First-principles data

Within r2SCAN+rVV10, Cmcm V2B3(010) on P4/mmm FeNi(100) is found to have a work of separation of 4.82 J/m², a shortest film–substrate distance of 2.12 Å and a contact potential difference Φ(film) − Φ(substrate) of -0.270 eV. Li(110) on SrO(001) (rock salt structure) was studied in r2SCAN+rVV10, where its interlayer distance at the interface equals 2.50 Å.